Computed values

r2SCAN predicts that AuLi5O4 (space group C2/m, no. 12) has a conduction-band effective mass at 4° from [101] of 0.72 m₀, a b-axis electron effective mass of 1.1 m₀ and a conduction-band effective mass at 4° from [10−1] of 7.1 m₀.

r2SCAN gives Cu2GeK2S4 (space group P2/c, no. 13) a m_e* (⊥ bc) of 0.35 m₀, an electron effective mass along [001] of 0.47 m₀ and a b-axis electron effective mass of 0.77 m₀.

r2SCAN+rVV10 gives Cl7SeZr3 (space group P3m1, no. 156) an ab-plane effective electron mass of 12 m₀ and an electron effective mass along [001] of 5.7 m₀.

r2SCAN+rVV10 predicts that C3H10N10O (space group P-1, no. 2) has an effective electron mass at 3° to the a* axis of 3.8 m₀, an electron effective mass at 6° from the normal to the ac plane of 4.4 m₀ and an electron mass 6° off the c-axis of 14 m₀.

r2SCAN+rVV10 predicts that C14H11NO2S (space group P-1, no. 2) has a conduction-band effective mass at 23° from [111] of 3.7 m₀, a conduction-band effective mass at 24° from [1−1−1] of 13 m₀ and a conduction-band effective mass at 6° from [1−11] of 39 m₀.

r2SCAN gives Cs2La2Ti3O10 (space group Fmm2) an electron effective mass along [001] of 0.51 m₀ and an electron m* (∥ a) of 0.54 m₀.

r2SCAN+rVV10 predicts that C20H18CdN2O10 (space group P-1, no. 2) has a conduction-band effective mass at 10° from [1−10] of 2.2 m₀, a conduction-band effective mass at 7° from [11−1] of 11 m₀ and an electron mass 21° off the c-axis of 18 m₀.

r2SCAN+U predicts that LiTlCe2Br8 (space group P2/m) has a b-axis electron effective mass of 15 m₀.

r2SCAN+rVV10 predicts that LiSO3Cl (lithium chlorosulfonate) (space group C2/m, no. 12) has a m_e* (⊥ ab) of 0.77 m₀, a b-axis electron effective mass of 2.8 m₀ and an electron m* (∥ a) of 3.0 m₀.

r2SCAN predicts that Ca2CuO8P2 (space group P-1, no. 2) has an electron effective mass at 2° from the a axis of 7.0 m₀ and an electron effective mass at 16° from the normal to the ac plane of 38 m₀.

r2SCAN+U gives BaMnO3 (barium manganite) (space group P-6m2, no. 187) an ab-plane effective electron mass of 5.7 m₀ and an electron effective mass along [001] of 13 m₀.

r2SCAN+rVV10 gives AgLaSTe (space group R-3m, no. 166) an ab-plane effective electron mass of 0.80 m₀ and an electron effective mass along [001] of 1.6 m₀.

r2SCAN+rVV10 predicts that Ba2S4Ti (space group Pnma, no. 62) has an electron m* (∥ a) of 0.86 m₀, a b-axis electron effective mass of 1.5 m₀ and an electron effective mass along [001] of 2.0 m₀.

r2SCAN+rVV10 gives Tl2Pb3Br8 (space group C2/m) a b-axis electron effective mass of 0.37 m₀, a conduction-band effective mass at 13° from [101] of 0.72 m₀ and an electron mass 22° off the c-axis of 0.95 m₀.

r2SCAN+rVV10 gives Sc4Te9Y2 (space group P-3c1, no. 165) an ab-plane effective electron mass of 1.4 m₀ and an electron effective mass along [001] of 2.5 m₀.

r2SCAN gives Na4MoO5 (space group I4) an ab-plane effective electron mass of 8.0 m₀ and an electron effective mass along [001] of 36 m₀.

r2SCAN+rVV10 predicts that Cd3Mn2Te5 (space group I-4m2, no. 119) has an ab-plane effective electron mass of 0.24 m₀ and an electron effective mass along [001] of 0.36 m₀.

r2SCAN+U+rVV10 gives I6MnSbTl (space group P312, no. 149) an ab-plane effective electron mass of 0.84 m₀ and an electron effective mass along [001] of 0.56 m₀.

r2SCAN+rVV10 gives Br5K2ORe (space group I4mm, no. 107) an ab-plane effective electron mass of 3.4 m₀ and an electron effective mass along [001] of 1.9 m₀.

r2SCAN gives La3O6Rh (space group R-3, no. 148) an ab-plane effective electron mass of 12 m₀ and an electron effective mass along [001] of 14 m₀.

r2SCAN+rVV10 gives C2H2ClN3 (space group Pca2_1, no. 29) an electron m* (∥ a) of 1.7 m₀, an electron effective mass along [001] of 1.8 m₀ and a b-axis electron effective mass of 2.1 m₀.

r2SCAN gives F8SrY2 (space group C2, no. 5) a b-axis electron effective mass of 1.7 m₀, an electron effective mass at 2° from the a axis of 2.2 m₀ and an effective mass of electrons at an angle of 2° to the normal of the ab plane of 9.0 m₀.

r2SCAN+rVV10 predicts that Fr3H5K2 (space group C2/m, no. 12) has an electron mass 11° off the c-axis of 0.54 m₀ and a conduction-band effective mass normal to that direction of 0.43 m₀.

r2SCAN gives AcF8Rb2Tl (space group P2/m, no. 10) an electron m* (∥ a) of 0.79 m₀, a b-axis electron effective mass of 1.3 m₀ and a m_e* (⊥ ab) of 1.6 m₀.

r2SCAN predicts that LaOSe (space group Cmce, no. 64) has an electron effective mass along [001] of 0.34 m₀, a b-axis electron effective mass of 0.35 m₀ and an electron m* (∥ a) of 15 m₀.

r2SCAN predicts that IrO6SbZn (space group P4_2nm, no. 102) has an ab-plane effective electron mass of 2.1 m₀ and an electron effective mass along [001] of 19 m₀.

r2SCAN gives HgMgS2 (space group P-4m2, no. 115) an ab-plane effective electron mass of 0.18 m₀ and an electron effective mass along [001] of 0.22 m₀.

r2SCAN predicts that Li2YbGeOS3 (space group Cm) has an effective electron mass at 7° to the a* axis of 0.55 m₀, a b-axis electron effective mass of 0.66 m₀ and an electron mass 7° off the c-axis of 2.0 m₀.

r2SCAN+rVV10 predicts that F5O2Pb (space group P-1, no. 2) has a conduction-band effective mass at 20° from [11−1] of 8.4 m₀ and a conduction-band effective mass at 20° from [011] of 18 m₀.

r2SCAN+rVV10 predicts that InSbSeS2 (space group P21/m) has a b-axis electron effective mass of 0.19 m₀, a conduction-band effective mass at 11° from [10−1] of 0.33 m₀ and a conduction-band effective mass at 2° from [101] of 1.5 m₀.

r2SCAN+rVV10 predicts that C9H14CuF3O3S (space group P-1, no. 2) has an electron mass 15° off the c-axis of 5.1 m₀, a conduction-band effective mass at 8° from [110] of 14 m₀ and an effective electron mass at 27° to the a* axis of 29 m₀.

r2SCAN+rVV10 predicts that SnH6C2OSF2 (space group P-1, no. 2) has an electron effective mass at 6° from the a axis of 0.96 m₀, an electron effective mass at 10° from the normal to the ac plane of 1.6 m₀ and an effective mass of electrons at an angle of 7° to the normal of the ab plane of 5.9 m₀.